First-principles data

Within DFT-PBEsol, LaY<sub>4</sub>Cu (P4/mmm) (with the lattice vectors of LaY<sub>4</sub>Ag) is found to have a ρλ figure of merit for c-axis transport of 21.44 10⁻¹⁶ Ω m². Within TASK, Fr2CsH3 (I4/mmm) is found to have an electron effective mass of 0.47 m0. Within rVV10, SiNH<sub>6</sub>F (R3m) is found to have a volume per atom of 10.3 Å³/atom. Within r2SCAN+SOC, HfMoSi<sub>2</sub>C<sub>4</sub> (P3m1) (remark: doubtful: the average over energy may be far from the value at the Fermi level itself, and can even change the other way) is found to have a near-Fermi-level density of states (DOS, window half-width ≈ 0.2 eV) of 0.326 states/eV per atom.